| formula | system | method | remark | binding energy relative to the solute's most stable bulk Cu site, negative when bound [eV] |
|---|---|---|---|---|
| interstitial H at the asymmetric 52.2° grain boundary (3 -4 0)/(2 -11 10) (Σ75) in fcc Cu | site ranked 137 of 151 from the most stable by a learned potential, 1.04 solute atoms per nm² | RPBE | not checked against measurements | 0.17 |